Calculated properties

## Ru3Ni3Ge2Si (P-62m)
HSE results
computed band gap: 0.00 eV

## wurtzite CdTe, (11-20) biaxial strain, ε = +2%
SevenNet-l3i5 (machine-learned potential) results
energy relative to the unstrained cell: 4.607 meV/atom
mean in-plane stress, positive in tension: 1.013 GPa

## Pb3Zn2S2Te3 (Cm)
rev-vdW-DF2 results
mean electron effective mass: 0.24 m_e

## Al4N2PSb (Pm)
DFT-LDA results
formation energy: -0.78 eV/atom

## CsKCdO2 (C2/m)
r2SCAN+rVV10 results
formation energy: -1.26 eV/atom

## LaZnAl2Si (I4mm)
r²SCAN results
formation energy: -0.48 eV/atom

## IrCu4Al3 (P3m1)
MS2 results
density of states within about 0.2 eV of the Fermi level: 0.338 states/eV per atom

## NaHBrI (Pm)
r²SCAN results
formation energy: -0.93 eV/atom

## InGa2 (R-3m)
GGA-PBEsol results
volume: 22.5 Å³/atom

## ordered CaSi0.5Ge0.5O3 (Fm-3m), lattice parameters set to Sr2SiGeO6 values
r²SCAN results
mean distance to the nearest neighbour: 1.991 Å
mean distance from the Ca site to its 12 nearest neighbours: 2.637 Å

## Au2Al (Fm-3m)
r²SCAN results
computed band gap: 0.00 eV
experiment: Au2Al (phase not stated): band gap = 0 eV (metallic, no gap)

## Ta4Nb4MnFe (Cmmm)
r2SCAN+rVV10 results
formation energy: 0.01 eV/atom

## Mn2OsSn (F-43m)
GGA-PBEsol results
remark: doubtful
net magnetic moment: 0.50 μB/atom

## Ag2HgI4 (P-42m)
GGA-PBEsol results
mean electron effective mass: 0.19 m_e

## In2Al3As4Sb (Cm)
MACE-MPA-0 (machine-learned potential) results
elastic Debye temperature: 266.3 K

## CsBi2F7 (Cmmm), +0.75% uniaxial strain parallel to [001]
GGA-PBEsol results
computed smallest direct gap: 3.596 eV